With RPBE, we obtain for the (111) surface of Cu3CrSe4 [P-43m] (remark: relaxed again to a volume 9% larger than its try's) an E_ads(O) from RPBE of -0.44 eV, a ΔE_ads(OH) at the RPBE level of -0.63 eV and an O adsorption energy minus OH adsorption energy (RPBE) of 0.19 eV.
Calculations on a (10-10) slab of MAX-phase InZr2N with RPBE yield an E_ads(O) from RPBE of -1.813 eV.
Calculations on a (10-10) slab of niobium indium carbide MAX phase with RPBE yield an E_ads(O) from RPBE of -1.254 eV.
With RPBE, we obtain for a (112) slab of W2TaB4 [No. 71] an E_ads(O) from RPBE of -0.87 eV, a ΔE_ads(CO) at the RPBE level of -1.47 eV and an O adsorption energy minus CO adsorption energy (RPBE) of 0.60 eV.
Calculations on a (01-18) slab of NbZr3C2N2 [No. 166] with RPBE yield an E_ads(O) from RPBE of -0.653 eV.
Calculations on a (001) slab of WSi [No. 129] with RPBE yield an E_ads(O) from RPBE of -0.107 eV.
With RPBE, we obtain for a (021) slab of Au3Hf [No. 59] an E_ads(O) from RPBE of -0.69 eV, a ΔE_ads(OH) at the RPBE level of -1.58 eV and an O adsorption energy minus OH adsorption energy (RPBE) of 0.89 eV.
With RPBE, we obtain for the (010) surface of MoGa2 [Cmcm] (slab: large) an E_ads(O) from RPBE of 0.53 eV, a ΔE_ads(H2O) at the RPBE level of -0.13 eV and an O adsorption energy minus H2O adsorption energy (RPBE) of 0.66 eV.
Calculations on a (112) slab of Pd3S [No. 63] with RPBE yield an E_ads(O) from RPBE of 1.61 eV, an E_ads(C) from RPBE of 2.52 eV and a DFT-RPBE ΔΔE_ads(C − O) of 0.909 eV.
With RPBE, we obtain for a (10-10) slab of BiPd2Te [No. 187] (slab: large) an E_ads(O) from RPBE of 1.99 eV, a ΔE_ads(CO) at the RPBE level of -0.79 eV and an O adsorption energy minus CO adsorption energy (RPBE) of 2.78 eV.
Calculations on a (111) slab of Ir2NiTi [No. 123] with RPBE yield an E_ads(O) from RPBE of -0.46 eV.
Calculations on a (11-1) slab of Cu2LiAs2 [No. 12] with RPBE yield an E_ads(O) from RPBE of 1.085 eV, a ΔE_ads(OOH) at the RPBE level of 3.32 eV and an O adsorption energy minus OOH adsorption energy (RPBE) of -2.23 eV.
Calculations on a (110) slab of Cu2BiO4 [No. 88] with RPBE yield an E_ads(O) from RPBE of 2.22 eV.
With RPBE, we obtain for a (0001) slab of shandite Sn2Co3S2 an E_ads(O) from RPBE of 0.974 eV.
With RPBE, we obtain for a (112) slab of GaNi6Ta [No. 123] an E_ads(O) from RPBE of -0.98 eV, an E_ads(S) from RPBE of -2.30 eV and a DFT-RPBE ΔΔE_ads(O − S) of 1.32 eV.
Calculations on a (110) slab of chalcopyrite cadmium germanium arsenide with RPBE (remark: relaxed again to a volume 9% larger than its try's) yield an E_ads(O) from RPBE of 0.81 eV, a ΔE_ads(CO) at the RPBE level of -0.03 eV and an O adsorption energy minus CO adsorption energy (RPBE) of 0.84 eV.
With RPBE, we obtain for a (0001) slab of HgPt8Ca3 [No. 160] an E_ads(O) from RPBE of 0.46 eV, a ΔE_ads(OH) at the RPBE level of -0.50 eV and an O adsorption energy minus OH adsorption energy (RPBE) of 0.95 eV.
Calculations on a (010) slab of Sn2Al3Fe3 [No. 2] with RPBE yield an E_ads(O) from RPBE of -0.67 eV, an E_ads(N) from RPBE of -0.35 eV and a DFT-RPBE ΔΔE_ads(N − O) of 0.323 eV.
Calculations on a (001) slab of Al3Co4Ge [No. 47] (slab: large) with RPBE yield an E_ads(O) from RPBE of -0.458 eV.
Calculations on a (211) slab of NbZr2Ge2 [No. 127] with RPBE yield an E_ads(O) from RPBE of -2.72 eV.
Calculations on a (112) slab of SnNi4La2Sb3 [No. 115] with RPBE yield an E_ads(O) from RPBE of -0.621 eV.
Calculations on the (011) surface of Ni3(BO3)2 [Pnnm] with RPBE yield an E_ads(O) from RPBE of 2.89 eV, an E_ads(Cl) from RPBE of 0.33 eV and a DFT-RPBE ΔΔE_ads(O − Cl) of 2.56 eV.
Calculations on the (130) surface of Ti3CuO [Cmcm] with RPBE yield an E_ads(O) from RPBE of -2.68 eV.
Calculations on a (0001) slab of Zr3ON [No. 148] with RPBE yield an E_ads(O) from RPBE of -2.70 eV.